First-principles data

La3Au5Zn6 (Immm, No. 71) / DFT (r2SCAN) / density of states at the Fermi level with spin-orbit coupling 0.46 per eV per atom
Pd3Pt2Au4 (C2/m) / DFT (r2SCAN) / density of states at the Fermi level with spin-orbit coupling 0.70 per eV per atom
CuPtCrO6 (P-31c, No. 163) / DFT (r2SCAN) / density of states at the Fermi level with spin-orbit coupling 0.39 per eV per atom / cohesive energy Ec including the spin-orbit interaction 4.29 eV/atom
Zr3CBi (Cmcm, No. 63) / DFT (r2SCAN) / density of states at the Fermi level with spin-orbit coupling 0.45 per eV per atom
TiTaTe4 (P2/m, No. 10) / r2SCAN+rVV10 / density of states at the Fermi level with spin-orbit coupling 0.54 per eV per atom
Sc3Hf3MnSb2 (P-62m) / DFT (r2SCAN) / density of states at the Fermi level with spin-orbit coupling 0.85 per eV per atom
MgHf2Au2 (P4/mbm, No. 127) / DFT (r2SCAN) / density of states at the Fermi level with spin-orbit coupling 0.52 per eV per atom
ScHfZnAl (F-43m, No. 216) / DFT (r2SCAN) / density of states at the Fermi level with spin-orbit coupling 0.44 per eV per atom / cohesive energy Ec including the spin-orbit interaction 4.11 eV/atom
RhIrZnIn (F-43m, No. 216) / DFT (r2SCAN) / density of states at the Fermi level with spin-orbit coupling 0.29 per eV per atom
Sc4AuAl12 (Im-3m, No. 229) / DFT (r2SCAN) / density of states at the Fermi level with spin-orbit coupling 0.34 per eV per atom
NiBiSb (Pmn21, No. 31) / DFT (r2SCAN) / density of states at the Fermi level with spin-orbit coupling 0.48 per eV per atom
Ba2IrPdGe (P4/nmm) / DFT (r2SCAN) / density of states at the Fermi level with spin-orbit coupling 0.33 per eV per atom